DFT results

## InAl4P4As (R3m), (11-20) surface, 7.9 Å film
HISS results
electron affinity: 4.01 eV

## ordered GaP0.2As0.6Sb0.2(0 1 0) slab (#44), t_film = 4.0 Å
r²SCAN+D3(BJ) results
electron affinity: 3.74 eV

## FeBi2HfO6(0 1 0) slab (#14), t_film = 12.0 Å
DFT-r2SCAN results
electron affinity: 3.35 eV

## PbSn2Te3(0 1 0) slab (#71), t_film = 15.9 Å
HISS+SOC results
electron affinity: 4.19 eV

## GaTaO4(0 1 0) slab (#60), t_film = 17.4 Å
HISS results
electron affinity: 3.33 eV

## Cd3Zn2S3Se2 (Imm2), (100) surface, 8.1 Å film
DFT-HSE06 results
electron affinity: 3.80 eV

## HgAlSCl(11-20) slab (#156), t_film = 5.4 Å
r²SCAN+D3(BJ)-ATM results
electron affinity: 3.81 eV

## CaMgGe(0 0 1) slab (#62), t_film = 16.6 Å
MS-B86bl results
electron affinity: 2.21 eV

## Ca2CdO3(10-10) slab (#164), t_film = 8.8 Å
rSCAN results
electron affinity: 2.48 eV

## Sr2GaNbO6 (I4/m), (100) surface, 11.1 Å film
DFT-PBEsol results
electron affinity: 3.02 eV

## CaTlBr3, In substituting for Ca in a sheet, 1 in 6
HISS results
electron affinity: 4.12 eV

## AuAlS2 (P2/c), (010) surface, 10.6 Å film
DFT-HSE06 results
electron affinity: 3.31 eV